Calculated properties

* gaseous In(EtCp)Me, name: (ethylcyclopentadienyl)(methyl)indium: B2GP-PLYP-D3(BJ)//ωB97X-D3(BJ) (remark: not checked against measurements) vertical ionization energy 6.26 eV, adiabatic ionization energy 5.69 eV, vertical electron affinity 1.09 eV, adiabatic electron affinity (the anion is rearranged) 1.80 eV, anion vertical detachment energy (the anion is rearranged) 2.43 eV
* CH2NH* on TiSi2(131) (C54 phase, Si/Ti termination, cell with a < b < c): optB88-vdW//rev-vdW-DF2 (remark: the same calculation in rev-vdW-DF2 missed its lab check) adsorption energy (negative if bound) -2.23 eV, formation energy (against CH4(g), NH3(g) and H2(g)) 0.11 eV
* Rh_5 on ML 1T-PtSe2: r2SCAN+rVV10 (remark: this method missed its lab check; reactions weren't searched for, so a lower one may exist) energy of a form that breaks surface bonds, relative to the lowest intact form -2.64 eV
* surface-bound Al(N(CH3)2)2Cl on RuAl(100) with aluminum termination: optB88-vdW//rev-vdW-DF2 (remark: the same calculation in rev-vdW-DF2 missed its lab check on binding energies) harmonic free energy of adsorption at 10 Pa (200 °C) -1.64 eV, harmonic free energy of adsorption at 10 Pa (300 °C) -1.31 eV, harmonic free energy of adsorption at 10 Pa (400 °C) -0.99 eV
* single Pd atom on free-standing monolayer 1H-MoTe2 with a single Mo vacancy: HSE06+rVV10 on r2SCAN+rVV10 geometries (remark: not checked against measurements; leaving the opening costs more) barrier to pass through the sheet from its deepest site 3.05 eV
* reaction [CH3][N]1[Si]2[N]([CH3])[C]12[CH3]* → cyclo[C(CH3)(NCH3)N(CH3)Si]* on Ir(111): rev-vdW-DF2 (remark: not checked against measurements) reaction energy (each species adsorbed separately) 0.51 eV
* Pca21-phase HfO2 doped with 3.12% La and 3.12% Al (cation-site basis) and containing 1.56% compensating O vacancies (O-site basis), stress-free, one quasi-random Hf30LaAlO63 cell, uniform polarization reversal with oxygen crossing the cation planes, through Pbcm: r2SCAN+rVV10 (remark: not checked against measurements) switching barrier 153.2 meV per formula unit, energy of the reversed state relative to the start, with the dopants left in place 3.1 meV per formula unit, spontaneous polarization (half the charge switched along c) 68.1 μC/cm²
* O-site vacancy in the amorphous phase of Ga2O3, 180-atom sample no. 7: r2SCAN + transition-state theory (remark: a learned potential made the glass; not checked against measurements; corrected for the glass's own relaxation) log10 of the defect's diffusivity in cm²/s (at 100 °C, Fermi level at the conduction band minimum, with trapping at charge 0) -22.3, log10 of the defect's diffusivity in cm²/s (at 200 °C, Fermi level at the conduction band minimum, with trapping at charge 0) -17.8, log10 of the defect's diffusivity in cm²/s (at 300 °C, Fermi level at the conduction band minimum, with trapping at charge 0) -14.9, log10 of the defect's diffusivity in cm²/s (at 400 °C, Fermi level at the conduction band minimum, with trapping at charge 0) -12.9
* alpha-quartz SiO2 (space group P3221), N on O's site, net spin 1 μB at charge 0 and 0 μB at charge -1: r2SCAN (remark: such energies were too low in their lab check) vertical emission energy if radiative (electron capture at charge 0) 2.41 eV, vertical photoionization energy (electron release from charge -1) 4.94 eV, vertical emission energy if radiative (hole capture at charge -1) 1.67 eV, vertical photoionization energy (hole release from charge 0) 4.20 eV
* (100) slab of the tetragonal P42/nmc polymorph of Hf0.5Zr0.5O2 between short-circuited Mo(110) capacitor plates, 8 cation planes thick, ordered alloy, clamped to the polar phase's lattice, pseudocubic indices, fourfold axis in the plane along the polar phase's long axis, bcc Mo strained to fit the film, abrupt single-domain model, at the narrower of its two interfaces: r2SCAN+rVV10 (remark: not checked against measurements) areal density of contacts from the film's Zr to the electrode's Mo 15.1 per nm², shortest length of contacts from the film's Zr to the electrode's Mo 2.94 Å, mean length of contacts from the film's Zr to the electrode's Mo 3.37 Å
* interstitial H near the SiO2/Si0.75Ge0.25(110) interface, with Si0.75Ge0.25 strained to match Si, 0.6 Å into the Si0.75Ge0.25 from interface 2, bonded to 2 Si at charge +1, bonded to 1 Si at charge -1, Fermi level at the VBM of Si0.75Ge0.25, against H2 molecules: HSE06 (remark: one site in one model; not checked against measurements) formation energy (charge +1) 0.91 eV, formation energy (charge 0) 1.52 eV, formation energy (charge -1) 1.81 eV
* one Sc atom on free-standing monolayer 1T-PtSe2 with one Se vacancy in the upper face: HSE06+rVV10 on r2SCAN+rVV10 geometries (remark: not checked against measurements; from below, a trap on the path costs more to leave; leaving the opening costs more) barrier to pass through the sheet from where it lands (from above) 1.25 eV, barrier to pass through the sheet from where it lands (from below) 0.15 eV